First-principles data

We ran r2SCAN+rVV10 on a free-standing (001) film of 6 cation layers cut from α-PbO2-type (Pbcn) TiO2 (indexed on a 4.5 × 5.5 × 4.9 Å cell, 2×1 cell, with 5 H2O taken up on each face per 50 Å² cell) (remark: not checked against measurements) and found that its mean bond distance from surface O to its 2 nearest-neighbor cations is 1.85 angstrom, its average Bader charge on surface O atoms bonded to 2 cations is -1.11 e, its mean bond distance from surface O to its 3 nearest-neighbor cations is 1.98 angstrom, its average Bader charge on surface O atoms bonded to 3 cations is -1.19 e, its ⟨M–OH⟩ bond length for surface OH on 1 metal center is 1.96 angstrom and its mean QTAIM charge of surface OH with 1 nearest-neighbour cation is -0.62 e.
We ran r2SCAN+rVV10 on a free-standing (011) film of 8 cation layers cut from polar orthorhombic (Pca21) Hf0.5Zr0.5O2 (polar axis c, Hf and Zr in alternate planes, at -1.5% biaxial strain, bare) (remark: not checked against measurements; it may have no barrier to the lower form; only metastable) and found that its mean bond distance from O to its 2 nearest-neighbor cations at the surface the polarization points away from is 2.00 angstrom, its mean Bader charge on O atoms coordinated to 2 cations on the negatively poled surface is -1.24 e, its mean bond distance from O to its 3 nearest-neighbor cations at the surface the polarization points away from is 2.10 angstrom and its mean Bader charge on O atoms coordinated to 3 cations on the negatively poled surface is -1.31 e.